Computed values

α-arsenic telluride (C2/m, #12), Fe replacing As (Fe_As), 4i site, CN = 6 (Te), mean d = 2.88 Å | HSE06 hybrid DFT (remark: this charge state isn't settled) | minimum Fe–Te interatomic distance in charge state 0 2.61 Å | Fe dopant offset from the lattice site at q = 0 0.14 Å | minimum Fe–Te interatomic distance in charge state -1 2.75 Å | Fe dopant offset from the lattice site at q = -1 0.11 Å